| compound | symmetry | case | theory | remark | specific surface energy [J/m2] |
|---|---|---|---|---|---|
| Al3Sb2P | I-4m2 | (100) surface, 6.4 Å film | PET-OMAD-S (machine-learned potential) | - | 0.70 |
| Fe2Co(001) surface | Fmmm | 12.1 Å film | PBE | - | 2.44 |
| CoAgCu(11-20) surface | P3m1 | 4.0 Å film | PBEsol | not the ground state | 1.61 |
| Ir2Cu | I4/mcm | (101) surface, 7.1 Å film | RPBE | doubtful: it includes the strain energy of another functional's geometry | 0.66 |
| SrSnN2 | P4/nmm | (100) surface, 8.0 Å film | PBEsol | doubtful: it includes the strain energy of another functional's geometry | 0.92 |
| GeAlAsSe(110) surface | P4/mmm | 10.9 Å film | PBE | - | 0.21 |
| bismuth disulfide (BiS2) | C2/m | (001) surface, 4.4 Å film | TPSS | doubtful: it includes the strain energy of another functional's geometry | 0.08 |
| galena (lead monosulfide) | Fm-3m | (110) surface, 6.4 Å film | PBE | - | 0.56 |
| CaMnSi(100) surface | P4/nmm | 9.8 Å film | LDA | doubtful: it includes the strain energy of another functional's geometry | 1.47 |
| PtNiGe2(010) surface | Pmc2_1 | 6.0 Å film | MACE-MPA-0 (machine-learned potential) | - | 1.33 |
| MoRh(11-20) surface | P-6m2 | 8.2 Å film | PBEsol | - | 3.03 |
| D019 WCo3(0001) surface | P6_3/mmc | 8.1 Å film | PBE | doubtful: it includes the strain energy of another functional's geometry | 2.99 |
| cadmium tin diarsenide (CdSnAs2) | R-3m | (11-20) surface, 8.0 Å film | optB88-vdW | - | 0.56 |
| SnSiO4(010) surface | Cmmm | 13.0 Å film | PBE | - | 1.03 |
| MgRuN2 | R3m | (11-20) surface, 6.5 Å film | r2SCAN+rVV10 | doubtful: it includes the strain energy of another functional's geometry | 0.96 |
| WGeSi(100) surface | I4mm | 8.2 Å film | PBE | - | 2.20 |